compound	system	functional	remark	infrared intensity (per cell, field normal to the surface) [km/mol]
(001) face of silicon (2×1 structure, rest of the surface covered with H)	band of the antisymmetric deformation of SiH3 bonded to Ge (4 modes per cell) at the reacting site after the step Si2H6(g) → SiH3* + SiH3* (at the two atoms of one dimer (bare Ge and bare Ge)), cell area 2.4 nm²	rev-vdW-DF2	not checked against measurements; the product may have lower forms	4.9